Computed values

We ran DFT (LDA) on PdZnAl4(100) (No. 97) (9.3 Å film) and found that its work function is 4.26 eV.